Simulation summary

Calculations on neutral Ag on the Se site in tetragonal Cu₂AgSbSe₄ (I4̄2m, No. 121) (32-atom supercell) with PBEsol yield a near-Fermi-level density of states (DOS, window half-width ≈ 0.4 eV) of 0.313 states/eV per atom.
With rev-vdW-DF2, we obtain for monoclinic SnAuPd₄ (C2/m, No. 12) a near-Fermi-level density of states (DOS, window half-width ≈ 0.2 eV) of 0.433 states/eV per atom.
With HSE06, we obtain for P substituting for O in La2OS2 (Ibam) (1 in 6) (remark: doubtful: it includes the strain energy of another functional's geometry) a substitutional energy of 7.2 eV.
Calculations on the (010) surface of AuCuF6 (P21/c) (5.5 Å film) with HSE06 yield an electron affinity χ of 8.5 eV.
With r2SCAN, we obtain for a neutral F vacancy in cubic HgFr₂F₆ (Fm3̄m, No. 225) (36-atom supercell) a mean outward displacement of first-shell atoms from the defect site of -0.156 Å and a maximum host-atom displacement of 0.297 Å.
Calculations on Li replacing Al in H-phase AlTi₂N (1/8 substitution) with mBEEF (remark: doubtful: it includes the strain energy of another functional's geometry) yield a substitutional energy of 1.6 eV.
With PBEsol, we obtain for the (100) surface of Y4AsTe3 (I4/mmm) (6.0 Å film) a γ_surf of 0.4 J/m^2.
Calculations on Co5Pt6Cu (Cmmm) with EAM (force field) yield an arithmetic mean of the Voigt and Reuss shear moduli of 64.25 GPa, an E_VRH of 176.3 GPa, a ν_VRH of 0.372, an isotropic aggregate V_P of 4.376 km/s, a polycrystalline shear wave velocity of 1.977 km/s and a Debye temperature from elastic constants of 283.2 K.
Calculations on monoclinic Sn₂ZrS₄Se₂ (C2/m, No. 12) with r²SCAN+D3(BJ) yield a length of lattice vector a of 13.86 Å, a b lattice parameter of 3.714 Å and a c-axis lattice parameter of 8.742 Å.
With r²SCAN+SOC, we obtain for Si substituting for Sn in NiAs-type PtSn (P63/mmc) (1 in 24) (remark: doubtful: it includes the strain energy of another functional's geometry) a substitutional energy of 0.3 eV.
Calculations on a neutral Mn vacancy in tetragonal SnMnTl₂Te₄ (I4̄2m, No. 121) (32-atom supercell) with PBEsol (remark: not the ground state) yield a calculated energy of the lowest unoccupied state relative to the highest occupied state of 0.000 eV.
With r²SCAN-L, we obtain for a neutral Ta vacancy in tetragonal TaPO₅ (P4/nmm, No. 129) (28-atom supercell) (remark: doubtful: differences from other cells or methods may come from unequal k-meshes, smearings or other settings) a largest local magnetic moment (spin contribution) of 1.513 μ_B.
With PBEsol, we obtain for monoclinic Sc₅CO₅ (C2/m, No. 12) (remark: without LO-TO splitting) a maximum zone-center phonon frequency (no LO-TO splitting) of 641 cm^-1.
With r2SCAN, we obtain for tetragonal Ir₂Ti₂Mg (P4/mbm, No. 127) an atomic volume of 16 Å^3/atom.
With BEEF-vdW, we obtain for tetragonal GaNbHf₂ (110) (P4/mmm, No. 123) (7.3 Å slab) a near-Fermi-level density of states (DOS, window half-width ≈ 0.2 eV) of 1.138 states/eV per atom.
With PBEsol, we obtain for SrMgAu5 (I-4m2) an incompressibility of 101 GPa.
With AK13, we obtain for orthorhombic In₂AlGa₂As₄Bi (C222₁, No. 20) a direction-averaged hole mass m_h (harmonic mean) of 0.097 m_0.
With r2SCAN, we obtain for monoclinic SrHOI (C2/m, No. 12) a ΔE_f of -2.1 eV/atom.
With PET-OMAD-S (machine-learned potential), we obtain for orthorhombic AgPt (010) (Pmmn, No. 59) (4.7 Å slab) a γ_surf of 1.3 J/m^2.
With r2SCAN, we obtain for a neutral Al vacancy (next to 4 Sb) in monoclinic Al₄Ga₂AsSb₅ (C2, No. 5) (36-atom host supercell, chemical potentials taken from the elemental phases) a defect formation energy of 2.8 eV.
Calculations on Os replacing Ru in cubic AlFeRuTi (F4̄3m, No. 216) (1/8 substitution) with r2SCAN (remark: doubtful: it includes the strain energy of another functional's geometry) yield a substitutional energy of 0.2 eV.
Calculations on O replacing N (next to 3 In and 3 Sc) in monoclinic InScN₂ (C2/c, No. 15) (1/16 substitution) with r2SCAN yield a length of lattice vector a of 11.24 Å, a b lattice parameter of 6.469 Å, a c-axis lattice parameter of 5.613 Å, an avg. dopant–NN distance (6 neighbors) of 2.341 Å and an atomic volume change ΔΩ/Ω_0 of 0.183 %.
Calculations on neutral Sn on the Cd site in tetragonal Bi₂SnCd (I4̄2d, No. 122) (32-atom supercell) with PBEsol yield a near-Fermi-level density of states (DOS, window half-width ≈ 0.4 eV) of 0.235 states/eV per atom.
Calculations on a neutral Au vacancy in trigonal Sn₄AgAuPd₂ (P3̄m1, No. 164) (32-atom host supercell, chemical potentials taken from the elemental phases) with PET-OMat-S (machine-learned potential) yield a defect formation energy of 0.9 eV.